Task: estimate the MACE-MPA-0 (machine-learned potential) result for the titanium vanadium oxide TiV₃O₈ (P2/m).
Answer: Hill shear modulus 83.05 GPa, isotropic Young's modulus in the Voigt–Reuss–Hill (VRH) scheme 219.8 GPa and Hill-averaged Poisson ratio 0.323

Task: estimate the PET-OMat-S (machine-learned potential) result for CoNiGeSi (P4mm).
Answer: Hill shear modulus 43.74 GPa, isotropic Young's modulus in the Voigt–Reuss–Hill (VRH) scheme 120.5 GPa, single-crystal elastic constant C11 176.7 GPa, single-crystal elastic constant C12 173.1 GPa, single-crystal elastic constant C13 117.8 GPa and single-crystal elastic constant C33 325.4 GPa

Task: estimate the DFT (LDA) result for GeBiSbTe₄ (R3m).
Answer: Hill shear modulus 28.79 GPa, isotropic Young's modulus in the Voigt–Reuss–Hill (VRH) scheme 70.48 GPa, single-crystal elastic constant C11 90.79 GPa, single-crystal elastic constant C12 19.92 GPa and single-crystal elastic constant C13 28.38 GPa

Task: estimate the MACE-MPA-0+D3(BJ) (machine-learned potential) result for MgGeO3 (Cm).
Answer: Hill shear modulus 55.65 GPa, isotropic Young's modulus in the Voigt–Reuss–Hill (VRH) scheme 144.6 GPa and Hill-averaged Poisson ratio 0.299